reaction Mo((CH3)3CN)2(N(CH3)2)2* → Mo(CH3C(CH2)(CH3)N)((CH3)3CN)(N(CH3)2)2* + H* on Mo(110) precovered with 2.3 (CH3)3CN per nm², simulation cell of 1.75 nm² in the surface plane by rev-vdW-DF2 (remark: this method missed its lab check on clean surfaces' barriers) → activation energy from the adsorbed reactant 0.56 eV, transition-state energy relative to the gas-phase reactant -1.07 eV, transition-state energy relative to that on the clean surface, both referenced to the gas phase 2.85 eV
3C-SiC (space group F-43m), Cd on C's site, charge +4, no free-carrier scattering by PBEsol (partly with r2SCAN force constants) + T-matrix and Boltzmann transport (remark: the same calculation in r2SCAN missed its lab check on dopants that give free carriers; the defect's scattering is probably a little low; from a small supercell, whose images affect the defect strongly) → defect concentration nd that lowers κL by 10% at 300 K 8.6e+17 cm⁻³, defect concentration nd that lowers κL by 50% at 300 K 3.6e+19 cm⁻³
amorphous SiO2 with 4.1 OH per nm², band of the O-H stretch of OH bonded to Si (2 modes per cell) at the reacting site before the step O-H* + SiCl4 → O-SiCl3* + HCl, 1.5 nm² cell by rev-vdW-DF2 (remark: such values missed their lab check in r2SCAN+rVV10; one small patch, and a learned potential made the glass) → intensity-weighted ⟨ν̃_harm⟩ 3716 cm-1
reaction TiH2Cl2(g) → TiH2Cl(g) + Cl(g) by r2SCAN-D4//ωB97X-D3(BJ) (remark: not checked against measurements) → bond dissociation energy at 0 K 4.62 eV
RuOF* → RuF* + O* on Ru(0001) precovered with 5.9 N/nm², simulation cell of 1.02 nm² in the surface plane by rev-vdW-DF2 (remark: this method missed its lab check on clean surfaces' barriers) → activation energy from the adsorbed reactant 0.14 eV, reverse Ea relative to isolated adsorbed products 0.65 eV, transition-state energy relative to that on the clean surface, both referenced to the gas phase 0.93 eV
gas-phase addition Mo((CH3)3CN)2(N(CH3)2)2 + H2O → Mo((CH3)3CNH)((CH3)3CN)(N(CH3)2)2(OH) by ωB97M-V//ωB97X-D3(BJ) (remark: not checked against measurements) → enthalpy of activation at 298 K (singlet pathway, from separated reactants) 43.4 kJ mol⁻¹
a-InGaZnO4 obtained at a quenching rate of 3 K ps⁻¹, O atom (bonded to 1 In, 2 Ga and 1 Zn at 1.89 to 2.23 Å), melt-quench model no. 3, without defects by DFT (r2SCAN) (remark: such values missed their lab check; a learned potential made the glass) → ¹⁷O quadrupolar coupling constant C_Q -2.88 MHz, ηQ 0.75
In-Ga-Zn oxide (amorphous, 10:1:1 metal atomic ratio), O atom (bonded to 3 In; 3.06 Å from the defect) at an O vacancy holding one H (charge -1; as H on metal; the missing O was bonded to 4 In; nearest metals In at 2.2 Å, In at 2.2 Å, In at 2.2 Å, In at 2.3 Å and In at 3.6 Å) by HSE06 on r2SCAN geometries (remark: such values missed their lab check; a learned potential made the glass; it may ionize in a larger cell; metals trap two of the electrons, and in HSE06 such forms are almost never as stable as charge +1) → ¹⁷O quadrupolar coupling constant C_Q 4.95 MHz
gas-phase reaction CoCp(CO)(py) → CoCp(CO) + pyridine, py: pyridine by ωB97M-V//PBE0-D3(BJ) (remark: this method missed its lab check; a ground state's spin is unsure) → BDE at 298 K 61.7 kJ mol⁻¹, reaction free energy at 298 K and 1 bar 18 kJ mol⁻¹, reaction free energy at 500 K and 1 bar -15 kJ mol⁻¹, reaction free energy at 700 K and 1 bar -47 kJ mol⁻¹
surface reaction MoF2(a) → MoF(a) + F(a) on the Si termination of hexagonal MoSi2(10-11) by rev-vdW-DF2 (remark: the saddle has no imaginary mode on a rigid slab; the surface itself rearranges; the saddle is mainly another motion than the bond's breaking) → breaking Mo-F bond distance at the TS 3.37 Å, net atomic Bader charges summed over the adsorbate in the transition state -0.72 e, ZPE(TS) − ZPE(reactant state) -0.01 eV
SiI3N(C(CH3)(NCH(CH3)2))(CH(CH3)2) adsorbed on Ni-terminated δ-Ni2Si(100) (axes b < a < c) by rev-vdW-DF2 (remark: this method missed its lab check on binding energies; a lower, chelated state may have been missed) → ΔG_ads (harmonic approximation, 200 °C, 10 Pa) -0.35 eV, ΔG_ads (harmonic approximation, 300 °C, 10 Pa) -0.02 eV, ΔG_ads (harmonic approximation, 400 °C, 10 Pa) 0.31 eV
SiH3(NMe2) adsorbed on bare anatase TiO2(101), coverage 0.86 per nm², intact by ωB97M-V//r2SCAN+rVV10 (remark: not checked against measurements) → adsorption energy E_ads (negative = exothermic) -1.23 eV